First-principles data

We ran GGA-PBEsol on Li4CuNBrCl [Imm2] and found that its formation energy from the elements is -1.04 eV per atom. When Li$_2$TeBr$_4$I$_2$ [I4/m] is calculated with MACE-MPA-0 (machine-learned potential), the formation energy from the elements is -0.91 eV per atom.